According to ωB97X-V, the product-side complex on the gas-phase ligand-exchange pathway from MoO₂(C₂H₅)Cl + Zn(C₂H₅)₂ to MoO₂(C₂H₅)₂ + Zn(C₂H₅)Cl (multiplicity: singlet) has a Hirshfeld charge of the first reactant fragment of -0.27 e.